Calculations on a free-standing (110) slab of polar orthorhombic (Pca21) Hf0.5Zr0.5O2 with 4 cation layers (c-axis polarization, alternating hafnium and zirconium planes, uncovered surfaces) with LDA on r²SCAN+rVV10 geometries (remark: not checked against measurements; it may have no barrier to the lower form; only metastable) yield a specific surface energy (mean of both faces) of 1.7 J/m^2, a total energy relative to the bulk m-phase (P21/c) of 1025.3 meV per cation and an abs. face-to-face vacuum-level offset of 0.00 eV.